Crystal	Space group	System	Theory	Result
Ba3NiNb2O9	P-3m1	(0001) surface, ending in half a plane of Ni over BaO3	r2SCAN+U	outward shift δz of outer Ni atoms with respect to mid-slab -0.55 Å
(100) GaTa4Se8 surface	F-43m	terminated by 4 Se over 2 Ta	r2SCAN	outward shift δz of outer Se atoms with respect to mid-slab 0.06 Å
(110) X2-Y2SiO5 surface	-	terminated by SiO2 over O	r2SCAN	outward shift δz of outer Si atoms with respect to mid-slab -0.27 Å
(100) monoclinic wolframite-type CuWO4 surface	-	terminated by half a layer of Cu over O	r2SCAN	outward shift δz of outer Cu atoms with respect to mid-slab -0.78 Å
(20-1) SrTi(PO4)2 surface	C2/c	terminated by half a layer of SrO2 over 2 O	r2SCAN	outward shift δz of outer Sr atoms with respect to mid-slab -0.68 Å
(100) YAlGeO5 surface	Pbam	terminated by 2 O over Ge, 2 O, Y and Al2O2	r2SCAN	outward shift δz of outer O atoms with respect to mid-slab -0.16 Å
(110) CoSn2 surface	I4/mcm	terminated by half a layer of Sn over Sn	r2SCAN	outward shift δz of outer Sn atoms with respect to mid-slab -0.10 Å
(001) Cs3La(N3)6 surface	P-1	terminated by N over N and CsN	r2SCAN	outward shift δz of outer N atoms with respect to mid-slab -0.26 Å
(111) SrZrF6 surface	Cmme	terminated by F (out of SrF) over F, F, Sr (out of SrF) and ZrF	r2SCAN	outward shift δz of outer F atoms with respect to mid-slab 0.07 Å
(001) ScGaO3 surface	C2/c	terminated by 3 O over Ga	r2SCAN	outward shift δz of outer O atoms with respect to mid-slab -0.07 Å
(100) perovskite BaZrS3 surface	Pnma	terminated by 2 S over Ba	r2SCAN+rVV10	outward shift δz of outer S atoms with respect to mid-slab -0.14 Å
(101) LaMgSi2 surface	I4_1/amd	terminated by La over Mg, La and Si	r2SCAN	outward shift δz of outer La atoms with respect to mid-slab -0.23 Å
(110) Ca4Ir surface	I4_1/amd	terminated by 2 Ca over Ir	r2SCAN	outward shift δz of outer Ca atoms with respect to mid-slab 0.20 Å
Ca2Pd2In	C2/c	(11-1) surface, ending in In over Ca	r2SCAN	outward shift δz of outer In atoms with respect to mid-slab -0.05 Å
hcp Sc	P63/mmc	(0001) surface, ending in Sc over Sc	r2SCAN	outward shift δz of outer Sc atoms with respect to mid-slab -0.05 Å
(100) TaSe3 surface	P2_1/m	terminated by half a layer of Se over half a layer of Se and Ta	r2SCAN+rVV10	outward shift δz of outer Se atoms with respect to mid-slab -0.36 Å
(112) SrPdIn4 surface	Cmcm	terminated by In over Pd	r2SCAN	outward shift δz of outer In atoms with respect to mid-slab 0.03 Å
(101) Ho2Au2Sn surface	P4_2/mnm	terminated by HoAu over Sn	r2SCAN	outward shift δz of outer Ho atoms with respect to mid-slab -0.28 Å; outward shift δz of outer Au atoms with respect to mid-slab -0.01 Å
(103) URh2Ge2 surface	I4/mmm	terminated by Rh over Ge	r2SCAN	outward shift δz of outer Rh atoms with respect to mid-slab -0.68 Å
(-111) NdCuW2O8 surface	P-1	terminated by O over O and O	r2SCAN	outward shift δz of outer O atoms with respect to mid-slab -0.10 Å
(110) Co3Ga2Ge surface	Cmmm	terminated by half a layer of Ge over Co	r2SCAN	outward shift δz of outer Ge atoms with respect to mid-slab -0.15 Å
(100) Tm2OS2 surface	P2_1/c	terminated by S over Tm	r2SCAN	outward shift δz of outer S atoms with respect to mid-slab -0.07 Å
(001) TaW surface	C2/m	terminated by half a layer of Ta over Ta and W	r2SCAN	outward shift δz of outer Ta atoms with respect to mid-slab -0.24 Å
(111) Fe2B surface	Fddd	terminated by Fe over 2 Fe	r2SCAN	outward shift δz of outer Fe atoms with respect to mid-slab -0.18 Å
(10-10) C40 HfSn2 surface	-	terminated by half a layer of Hf over 2 Sn	r2SCAN	outward shift δz of outer Hf atoms with respect to mid-slab -0.51 Å
ScO	Pmmn	(001) surface, ending in O over Sc	r2SCAN	outward shift δz of outer O atoms with respect to mid-slab -0.18 Å
La2AgP2O	C2/m	(010) surface, ending in La2AgP2O over La2AgP2O	r2SCAN	outward shift δz of outer O atoms with respect to mid-slab -0.10 Å; outward shift δz of outer Ag atoms with respect to mid-slab 0.74 Å
(100) NiTi2O5 surface	Cmcm	terminated by NiTi2O5 over NiTi2O5	r2SCAN+U	outward shift δz of outer Ni atoms with respect to mid-slab -0.07 Å; outward shift δz of outer Ti atoms with respect to mid-slab -0.11 Å
Y3GaC	Pm-3m	(110) surface, ending in half a plane of Y over YGaC	r2SCAN	outward shift δz of outer Y atoms with respect to mid-slab -0.52 Å
(010) Cu2InSeS2 surface	Cc	terminated by CuS over InSe	r2SCAN	outward shift δz of outer S atoms with respect to mid-slab 0.14 Å; outward shift δz of outer Cu atoms with respect to mid-slab -0.58 Å
(10-11) rhombohedral Al4C3 surface	-	terminated by Al over C, Al and C	r2SCAN	outward shift δz of outer Al atoms with respect to mid-slab -0.27 Å
(010) Ag2TeS3 surface	Cc	terminated by S over Ag and S	r2SCAN	outward shift δz of outer S atoms with respect to mid-slab -0.37 Å